First-principles data

Calculations on Zn2LaP2 in I4/mmm (cell parameters taken from LaCu2P2) with WC yield a density of states N(E) averaged over approximately EF ± 0.2 eV of 0.341 states/eV per atom. With MS1, we obtain for AlGa2As3 in P-3m1 a density of states N(E) averaged over approximately EF ± 0.2 eV of 0.491 states/eV per atom. Calculations on CuZrGe2 in P4/nmm with optB88-vdW yield a density of states N(E) averaged over approximately EF ± 0.2 eV of 0.432 states/eV per atom. Calculations on CuMgO2 in Cmme (uniaxial strain ∥ [010]: -3%) with rev-vdW-DF2 yield a density of states N(E) averaged over approximately EF ± 0.2 eV of 0.246 states/eV per atom. With DFT (LDA), we obtain for CoCu2Ru2 in Immm a density of states N(E) averaged over approximately EF ± 0.2 eV of 1.288 states/eV per atom, a spin polarization near EF of -11.19 % and a largest atomic spin magnetic moment of 0.810 μ_B. Calculations on Hf2RuCu in Fm-3m with r2SCAN+rVV10 yield a density of states N(E) averaged over approximately EF ± 0.2 eV of 0.672 states/eV per atom and a ⟨vF⟩ of 3.829 10⁵ m/s. With hybrid DFT (HSE06), we obtain for ZnGaLa in C2/m (cell parameters taken from LaGaAl) a density of states N(E) averaged over approximately EF ± 0.2 eV of 0.504 states/eV per atom. Calculations on Nb2ZrCN2 in I4mm with DFT (LDA) yield a density of states N(E) averaged over approximately EF ± 0.2 eV of 0.326 states/eV per atom.